## gaseous MoO2F2⁺, doublet, cation of: difluorodioxomolybdenum
ωB97X-D3(BJ) results
O-Mo-O angle: 99 degrees